Simulation summary

intermetallic Ti4Mn3Fe (P4/mmm, No. 123) / PBEsol / density of states within about 0.4 eV of the Fermi energy: 0.995 states/eV per atom / spin polarization P close to the Fermi level: -29.43 % / largest local magnetic moment (spin contribution): 0.873 Bohr magnetons
intermetallic LaFeAl4 (Pmma, No. 51) / r2SCAN / ΔH_f: -0.4 eV atom⁻¹
Pd, Re_Pd, with 12.5% rhenium / PBEsol+SOC / density of states within about 0.4 eV of the Fermi energy: 1.343 states/eV per atom / largest local magnetic moment (spin contribution): 0.263 Bohr magnetons / highest atom-resolved orbital moment m_L in absolute value: 0.007 Bohr magnetons
α-PbO2-type SnO2, B_Sn, substituted fraction x = 1/8 / PBEsol / calculated electronic gap between occupied and empty levels: 0.282 eV
intermetallic Mg4MnPd5 (P4/mmm, No. 123), (110) surface, 6.4-Å-thick slab / r2SCAN (remark: not the ground state) / surface energy per unit area: 1.3 J/m^2
Ag2WSe4 (silver tungsten selenide) (I-42m, No. 121), sheet, 1 ML / LDA / valence band maximum below the vacuum level: 5.4 eV
intermetallic Sc2HfIr9 (P4/mmm, No. 123), Cu_Ir (site 1 of 4), substituted fraction x = 1/18 / vdW-DF2 / density of states within about 0.4 eV of the Fermi energy: 0.852 states/eV per atom
Hg7SeTe6 (Cm, No. 8), Br_Te (site 2 of 6), substituted fraction x = 1/18 / HSE06 / calculated electronic gap between occupied and empty levels: 0.000 eV
InGa4As2Sb3 (I-4m2), (100) surface, 4.3 Å film / HSE06 / valence band maximum below the vacuum level: 5.0 eV
NbRuCu (I4mm), (110) surface, 4.6 Å film / BEEF-vdW / calculated E_gap: 0.0 eV
ZrTeS4 (P2/m, No. 10), sheet, 3 ML / r2SCAN+D3(BJ) (remark: doubtful) / conduction-band effective mass: 0.41 m₀
intermetallic Pd2Sn (P-62m, No. 189) / r2SCAN+SOC / ΔH_f: -0.5 eV atom⁻¹
Ca2Rh3AgO8 (calcium rhodium silver oxide) (R3m, No. 160) / r2SCAN / calculated largest spacing between adjacent energy levels near the Fermi level: 1.035 eV / calculated electronic gap between occupied and empty levels: 0.226 eV
SnPtSe4 (C2/m), sheet, 1 layer / r2SCAN+rVV10 / hole eff. mass (directional harmonic avg.): 0.415 m₀
GeSi13 (Cm, No. 8), Ga_Si (site 7 of 7), substituted fraction x = 1/65 / PET-OMat-S (machine-learned potential) / substitutional energy: 0.3 eV
intermetallic ZnIn5Ga4 (C2/m, No. 12), (100) surface, 8.4-Å-thick slab / r2SCAN (remark: doubtful) / slab thickness d between the centres of the outermost atoms: 6.767 Å